First-principles data

Q: What does PET-OMat-S (machine-learned potential) give for a neutral missing Si atom (VSi) (site 1 of 3) in SnSi5Ge6 (space group P2) (24-atom cell, from the pure elements)?
A: The formation energy is 2.04 eV.

Task: estimate the r2SCAN meta-GGA result for the (0001) surface of Ba3CrN3 (space group P63/m) (10.8 Å film).
Answer: mean distance to the nearest neighbour 2.139 Å, distance between the film's outermost nuclei 8.182 Å and shortest distance between two atoms 1.711 Å

Task: estimate the r2SCAN meta-GGA result for Sc4PBi3 (space group Cmmm).
Answer: volume 24.9 Å³/atom

Q: What does HSE06 hybrid DFT give for a film with its surfaces parallel to the (11-20) planes of KCuCl2 (about 10 Å thick (on the ordered crystal's own axes))?
A: The calculated smallest direct gap is 4.794 eV.

Q: What does r2SCAN meta-GGA give for the (010) surface of BaMg5Ga2 (space group Immm) (12.2 Å film) (remark: doubtful)?
A: The density of states within about 0.2 eV of the Fermi level is 0.442 states/eV per atom.

Q: What does rev-vdW-DF2 give for the (110) surface of AlBiS2 (space group P2/c) (9.6 Å film)?
A: The electron affinity is 4.86 eV.

Task: estimate the PET-OMAD-S (machine-learned potential) result for Sc5SiSe4 (space group I4/m).
Answer: shear modulus (Hill average) 46.67 GPa, Young's modulus (Hill average) 117.8 GPa, elastic constant C11 175.4 GPa, elastic constant C12 43.57 GPa, elastic constant C13 23.06 GPa and elastic constant C33 212.7 GPa

Q: What does DFT-LDA give for Ca3Ir2Si4 (space group C2/m)?
A: The density of states within about 0.4 eV of the Fermi level is 0.416 states/eV per atom.

Task: estimate the HSE06+D3 result for a sheet of InSbSe3 (space group P3m1) (3 layers).
Answer: mean distance to the nearest neighbour 2.747 Å, height between the outermost atoms 25.88 Å and mean spacing of the layers 9.687 Å

Q: What does r2SCAN+rVV10 give for Zr3W3Al2C4 (space group P-3m1)?
A: The density of states within about 0.4 eV of the Fermi level is 0.352 states/eV per atom.

Task: estimate the DFT (PBEsol) result for a (010)-oriented surface of NbVMo3 (space group Cmcm) (15.6 Å film).
Answer: surface energy 3.29 J/m2

Task: estimate the r2SCAN meta-GGA result for hexagonal ZrPt3.
Answer: density of states within about 0.4 eV of the Fermi level 0.189 states/eV per atom